Within r2SCAN+rVV10, the Hf-Nb-Ir-Bi compound Hf4NbIrBi2 (space group I4/mcm) is found to have a net magnetization of 0.00 μB/atom. actinium niobium oxide (AcNb2O6) (space group P4/mmm) was studied in DFT (r2SCAN), where its transparency bandwidth above the lowest plasmon energy equals 2.52 eV, its hyperbolic bandwidth equals 0.45 eV, its chroma in the L*a*b* color space equals 16, its L* equals 30, its a* equals 1 and its colour coordinate b* equals -16. Within r2SCAN+DMFT at 600 K with no U on the anions and a fixed double counting, sodium manganese telluride (NaMn2Te3) (space group C2/m) is found to have an α_sol (200 nm insulator film, DMFT) of 90 %, an E(α = 5 μm⁻¹) in DMFT (insulator) of 0.8 eV, an absorption coefficient at a wavelength of 5000 nm from dynamical mean-field theory of 0.0 per μm and a R(5000 nm) from DMFT of 27 %. Al5O3(PO4)3 (space group C2) was studied in DFT (r2SCAN), where its ΔHf equals -2.91 eV per atom.